Simulation summary

1. surface reaction CCHC(C)O_ads → CCHCO_ads + C_ads over Ru(10-15): RPBE//rev-vdW-DF2 activation energy from the adsorbed reactant 1.31 eV
2. unsupported 12-cation-layer (001) slab cleaved from ferroelectric o-HfO2 (Pca21), polar along c, both faces bare and identified by their as-cleaved polarity: r2SCAN+rVV10 (remark: not checked against measurements; the film left that phase as it relaxed, and what it became depends on the search; the phase may yet survive in DFT; a lower form may have been missed) avg. bond length (cation layer no. 1 from the +P surface) 2.049 Å, avg. bond length (cation layer no. 2 from the +P surface) 2.101 Å, avg. bond length (cation layer no. 3 from the +P surface) 2.102 Å, avg. bond length (cation layer no. 4 from the +P surface) 2.122 Å, avg. bond length (cation layer no. 5 from the +P surface) 2.121 Å, avg. bond length (cation layer no. 6 from the +P surface) 2.122 Å
3. the reactant complex of the gas-phase oxidative addition MoCl4 + NH3 → MoH(NH2)Cl4, triplet: r2SCAN-D4//ωB97X-D3(BJ) (remark: not checked against measurements) enthalpy relative to the separated reactants at 298 K -102.3 kJ mol⁻¹
4. rutile-type TiO2 with 2 substitutional Al on the Ti sublattice and 1 vacancy on the O sublattice per 16-formula-unit cell, lowest arrangement found, stress-free, space group Fmm2, the ideal rutile cell's axes a ≤ b: DFT-LDA (remark: not checked against measurements) cell parameter a 4.536 Å, unit-cell dimension b 4.536 Å, lattice parameter c 2.912 Å, volume per f.u. 29.96 Å³, largest absolute difference between a cell angle and 90° 1.1 deg
5. reaction CH2FCH2(g) + e⁻ → CH2FCH⁺(g, rearranged) + H⁻(g) + e⁻, parent molecule: 2-fluoroethyl radical: r2SCAN-D4//ωB97X-D3(BJ) (remark: not checked against measurements) thermochemical threshold at 0 K 10.86 eV
6. wurtzite gallium nitride (P6_3mc), Fe(i), charge +1, spin 3/2, about C3v symmetry, nucleus: N with 4 Ga at 1.94 to 2.09 Å and 1 Fe at 2.11 Å, 2.11 Å from the atom with the most spin, mean of 3 alike: r2SCAN on HSE06 geometries ¹⁴N nuclear quadrupole coupling constant 0.47 MHz, Voronoi atomic spin population ρ 0.040 electrons
7. isolated Zn⁰–Tl⁰ atom pair, zero of energy at infinitely separated atoms, lowest electronic state obtained: scalar-relativistic r2SCAN (remark: not checked against measurements; lacks spin-orbit coupling, which matters here) pair potential V(r) at r = 1.8 Å 5.937 eV, pair potential V(r) at r = 2 Å 2.223 eV, pair potential V(r) at r = 2.2 Å 0.602 eV, pair potential V(r) at r = 2.4 Å -0.080 eV, pair potential V(r) at r = 2.6 Å -0.332 eV
8. Si–Si scission in Si(OH)3-SiH3 (Si cluster model) by HO2⁻ in water without O–O scission, extra explicit waters: 3, etchant: 1 M, mechanism: associative: ωB97M-V/SMD//B3LYP-D4 (remark: this method missed its lab check) Gibbs free energy of activation ΔG‡ at 25 °C for the greatest climb from the reactants or any previously reached minimum 41.8 kJ mol⁻¹, base-10 logarithm of the per-bond Eyring rate in s⁻¹ at 25 °C and an etchant concentration of 1 mol L⁻¹ 5.5, common logarithm of the per-bond second-order rate constant k2 in L mol⁻¹ s⁻¹ (Eyring theory, 25 °C, infinite dilution) 8.4